{"compound": "theta-Al2O3", "system": "Hf-vacancy pair (Hf_{Al}–Va_{Al}), lowest-energy configuration for each charge state", "method": "HSE06 hybrid DFT", "remark": "not checked against measurements", "change in formation energy at a hydrostatic volume change of -1.5% (charge -2, Fermi level at the valence band top) [meV]": 83, "change in formation energy at a hydrostatic volume change of +1.5% (charge -2, Fermi level at the valence band top) [meV]": -99, "change in formation energy at -2% biaxial strain in the (001) plane (charge -2, Fermi level at the valence band top) [meV]": -404, "change in formation energy at +2% biaxial strain in the (001) plane (charge -2, Fermi level at the valence band top) [meV]": 139, "change in formation energy at -1% strain under uniaxial stress along [100] (charge -2, Fermi level at the valence band top) [meV]": 129, "change in formation energy at +1% strain under uniaxial stress along [100] (charge -2, Fermi level at the valence band top) [meV]": -135}
{"compound": "solid Fe(C17H29)(C17H23) (C17H29 has SMILES CC(C)(C)c1cc(C(C)(C)C)[c-](C(C)(C)C)c1, C17H23 has SMILES CC(C)(C)c1c[c-](C(C)(C)C)c2ccccc12)", "system": "molecular crystal, space group P21/c, 4 formula units per primitive cell", "method": "rev-vdW-DF2", "density [g/cm³]": 1.190, "lattice constant along the unique axis [Å]": 15.102}
{"compound": "zinc-blende InP", "system": "S-vacancy pair (S_{P}–Va_{In}), lowest-energy configuration for each charge state", "method": "HSE06 hybrid DFT", "remark": "the spin is unsure", "transition level above valence band (0/-1) [eV]": 0.42, "pressure coefficient of the transition level's height above the valence band (0/-1) [meV/GPa]": -43, "pressure coefficient of the transition level's depth below the conduction band (0/-1) [meV/GPa]": 132}
{"compound": "V_O near the orthorhombic HfO2(100)/amorphous SiO2 interface", "system": "0.3 Å into the orthorhombic HfO2 from interface 1, total charge 0, reaction: the O vacancy + H2 → 2 H on its cations", "method": "r²SCAN+rVV10 + transition-state theory with a kT/h prefactor", "remark": "one path at one site in one model; the bonds that change differ from those named; not checked against measurements", "log10 of the zero-point-corrected forward rate per second (at 125 °C)": -4.1, "log10 of the zero-point-corrected forward rate per second (at 400 °C)": 3.1, "log10 of the zero-point-corrected reverse rate per second (at 125 °C)": -8.8, "log10 of the zero-point-corrected reverse rate per second (at 400 °C)": 0.3}
{"compound": "4H-SiC", "system": "Sc-vacancy pair (Sc_{Si}–Va_{C}), 4H polytype, charge 0, spin 1/2, on the hexagonal site of C and the quasi-cubic site of Si, about Cs symmetry, nucleus: Si with 4 C at 1.88 to 1.89 Å, 6.28 Å from the atom with the most spin, mean of 2 alike", "method": "DD-PBE0 on HSE06 geometries", "remark": "the isotropic part lacks core polarization", "isotropic ²⁹Si hyperfine coupling a [MHz]": -14.4, "axial ²⁹Si hyperfine coupling b (A∥ = a + 2b) [MHz]": -1.16}
{"compound": "the gas-phase ion-pair formation e⁻ + TeCl(NHtBu) → Te(NHtBu)⁺ + Cl⁻ + e⁻", "method": "r²SCAN-D4//ωB97X-D3(BJ)", "remark": "not checked against measurements; a ground state's spin is unsure", "thermochemical threshold energy at 0 K [eV]": 6.61}
{"compound": "initially bare Mo(110), then modified (added F: 3.6 per nm²)", "system": "recoil ejection of Mo from the surface, kick along the outward normal to the Mo atom, which has 10 Mo-Mo and 1 Mo-F bonds to the surface and lies 1.43 Å below the highest atom, 0.84 nm² cell at 0 K, one trajectory after a recoil of 8.331 eV", "method": "r²SCAN molecular dynamics", "kinetic energy of the Mo along the normal (at 14.27 fs) [eV]": 7.14, "kinetic energy of the Mo along the normal (at 26.73 fs) [eV]": 5.58, "kinetic energy of the Mo along the normal (at 43.61 fs) [eV]": 4.34, "kinetic energy of the Mo along the normal (at 62.63 fs) [eV]": 3.24, "kinetic energy of the Mo along the normal (at 82.24 fs) [eV]": 2.34, "kinetic energy of the Mo along the normal (at 108.39 fs) [eV]": 1.55}
{"compound": "the reaction SiF3N(CH3)2* → N(CH3)2* + SiF3* on Si-terminated ZrSi2(021) (axes c < a < b)", "method": "RPBE//rev-vdW-DF2", "remark": "DFT didn't follow the whole path; the reactant is unbound in this method, so this means little", "activation barrier from the adsorbed reactant [eV]": 1.03}
{"compound": "amorphous HfO2 with 6.7 OH per nm²", "system": "C atom (in C7H11HfN; bonded to 3 H and N; one of 2 alike) of the adsorbed product of the step O-H* + O-Hf(C5H5)(NMe2)2* → (O)2Hf(C5H5)(NMe2)* + HNMe2 (earlier: HfCp(NMe2)3 binds at O-H and loses NMe2 as HNMe2), coverage 0.84 per nm²", "method": "r²SCAN ΔSCF on r²SCAN+rVV10 geometries", "remark": "its lab check passed, but had no case like this; one small patch, and a learned potential made the glass; the product may have lower forms", "core-level C 1s binding energy (from the vacuum level of the adsorbate-free surface, calibrated to one measured line) [eV]": 289.77}
{"compound": "HfZrO4 (hafnium zirconium oxide)", "space_group": "Pc", "system": "C-H pair (C_{O}–H_{i}), O site, 2 Hf + 1 Zr neighbours at a mean 2.11 Å, net moment 1 μB at charge 0 and 0 μB at charge -1, metastable form at charge -1", "method": "HSE06 hybrid DFT", "remark": "one charge is never the lowest (negative U); the host also self-traps holes; such energies were too low in their lab check", "vertical emission energy if radiative (hole capture at charge -1) [eV]": 1.67, "vertical photoionization energy (hole release from charge 0) [eV]": 3.92}
{"compound": "reaction Ru(acac)2(CO)2* → Ru(acac)2(CO)* + CO* on Ru(10-11)", "system": "acac: acetylacetonate", "method": "r²SCAN+rVV10//rev-vdW-DF2", "remark": "the same calculation in rev-vdW-DF2 missed its lab check", "activation barrier from the adsorbed reactant [eV]": 0.17, "energy of the transition state relative to the gas-phase reactant [eV]": -5.31}
{"compound": "gaseous ZnMe2(thf)", "system": "name: dimethyl(tetrahydrofuran)zinc", "method": "G0W0@ωB97X-D3(BJ)//ωB97X-D3(BJ)", "remark": "not checked against measurements", "binding energy of occupied level 8 (counted from the highest, with levels of like energy grouped) [eV]": 13.0, "binding energy of occupied level 9 (counted from the highest, with levels of like energy grouped) [eV]": 13.1, "binding energy of occupied level 10 (counted from the highest, with levels of like energy grouped) [eV]": 13.2, "binding energy of occupied level 11 (counted from the highest, with levels of like energy grouped) [eV]": 14.4, "binding energy of occupied level 12 (counted from the highest, with levels of like energy grouped) [eV]": 15.0, "binding energy of occupied level 13 (counted from the highest, with levels of like energy grouped) [eV]": 15.6}
{"compound": "gaseous OF", "system": "name: oxygen monofluoride", "method": "binary-encounter-Bethe (BEB) theory on G0W0 levels//ωB97X-D3(BJ)", "remark": "this method missed its lab check", "peak total electron-impact ionization cross section [Å²]": 2.80}
{"compound": "amorphous In-Ga-Zn oxide (In:Ga:Zn = 2:3:1)", "system": "O atom (bonded to 2 In and 1 Ga; 3.56 Å from the defect) at interstitial H (charge -1; as H on metal; nearest metals Zn at 1.7 Å, Ga at 2.0 Å, In at 2.2 Å, In at 2.3 Å and Zn at 2.9 Å)", "method": "r2SCAN meta-GGA", "remark": "not checked against measurements; a learned potential made the glass; usually not the lowest form at this charge; without the cell's charged background, about 0.2 eV higher per unit of positive charge; with the core hole its sign may differ", "initial-state O 1s binding-energy shift (relative to its element's mean in the defect-free film) [eV]": -0.12, "initial-state O 1s binding-energy shift (relative to the same atom without the defect) [eV]": -0.09}
{"compound": "baddeleyite (ZrO2)", "system": "Zr-site Y, charge 0, spin 1/2, about C1 symmetry, nucleus: O with 3 Zr at 2.06 to 2.18 Å, 2.68 Å from the atom with the most spin", "method": "DD-PBE0 on HSE06 geometries", "remark": "a lower, rearranged state exists", "isotropic ¹⁷O hyperfine coupling a [MHz]": -9.68, "axial ¹⁷O hyperfine coupling b (A∥ = a + 2b) [MHz]": -11.8, "net spin on the atom (in its Voronoi cell) [electrons]": 0.069}
{"compound": "third transition state in the aqueous cleavage of the Si-N bond of Si(NH2)2(OH)-N(SiH3)2 (a cluster model of silicon nitride) by H3PO4 with H3O⁺", "system": "3 further explicit waters, etchant at 1 mol/L, its parts already together, associative path; at this point: Si-O forms and H transfer", "method": "ωB97M-V/SMD//B3LYP-D4", "Si-N Wiberg bond order (bond to the leaving group)": 0.63, "intrinsic atomic orbital charge on the central Si [e]": 1.74, "intrinsic atomic orbital charge on the leaving N [e]": -1.32, "Si-O Wiberg bond order (forming bond)": 0.40}